Calculated properties

crystal & system & method & remark & smallest-magnitude principal value of the ¹³C hyperfine tensor [MHz] & intermediate-magnitude principal value of the ¹³C hyperfine tensor [MHz] & A(¹³C) principal value (largest in magnitude) [MHz] & core spin-polarisation contribution to the ¹³C Fermi contact term [MHz] \\
\hline
4H-SiC & F_C–Oᵢ complex, 4H polytype, charge 0, spin 1/2, on the quasi-cubic site of C, about Cs symmetry, nucleus: C with 4 Si at 1.87 to 1.89 Å, 4.54 Å from the atom with the most spin, mean of 2 alike & HSE06 & probably depends on the cell's size & 16.3 & 16.4 & 17.6 & 0.01 \\